* Ba3SrF4Cl4 (I4mm): GGA-PBE electron effective mass m* 0.60 m_0
* CdNi2O4 (Fd-3m): DFT-LDA calculated E_g 0.00 eV
* B2 MgAu, (110) slab, 9.2-Å-thick slab: DFT-LDA electron work function 4.05 eV
* AuGaAl, (110) film, about 11 Å thick: GGA-PBEsol lattice parameter a 4.313 Å, unit-cell edge length b 5.777 Å, mean nearest-neighbour (NN) spacing 2.576 Å, geometric thickness (center to center of the outermost atoms) 8.881 Å
* Al2BAs3 (P3m1), (11-20) slab, 7.6-Å-thick slab: GGA-PBEsol calculated E_g 0.77 eV
* Ti2CSi (Imm2), (100) slab, 8.8-Å-thick slab: GGA-PBEsol electron work function 4.14 eV
* HfZr3N4 (R-3m), neutral Hf vacancy, 32-atom cell: GGA-PBEsol N(E) within ~0.4 eV of E_F 0.284 states/eV per atom
* Pb5HfTi4O15 (Cm), neutral Ti-on-Pb antisite (site 2 of 5), 25-atom cell, from the pure elements: r2SCAN meta-GGA E_form -1.55 eV
* FeAl (Pm-3m), (110) surface, 6.0 Å film: DFT-LDA N(E) within ~0.2 eV of E_F 1.296 states/eV per atom, spin polarization near the Fermi level -62.48 %, highest spin moment of any atom 1.483 μ_B
* Y2TaNbO8 (P2), neutral Ta interstitial, 24-atom cell: GGA-PBE calculated max. energy gap near E_F 2.312 eV, calculated E_gap (HOMO-LUMO) 0.020 eV
* Na6AsPSe8 (P-4): revTPSS calculated E_g 0.82 eV
* KInS2 (R-3m), neutral In-on-K antisite, 28-atom cell, from the pure elements: GGA-PBE E_form 1.71 eV